Calculated properties

BaCaSn₂O₆ (space group I4̄2m) | rigid-ion Morse (force field) (remark: without LO-TO splitting) | highest zone-center phonon 842 cm⁻¹
InGaPAs (space group R3m), -2.4% biaxial strain in the (0001) plane | PET-MAD-S 1.6 (machine-learned potential) (remark: without LO-TO splitting) | highest zone-center phonon 326 cm⁻¹